BiCs₃O₄ (P-1, no. 2); r²SCAN; field gradient Vzz (Bi) -16.3 ×10²¹ V/m²; field gradient's asymmetry (Bi) 0.73; quadrupole coupling size (Bi) 167 MHz; highest NQR line (Bi) 26.5 MHz
Ni₂BaAsP (I4mm, no. 107); r²SCAN; field gradient Vzz (P) 1.36 ×10²¹ V/m²; field gradient's asymmetry (P) 0.00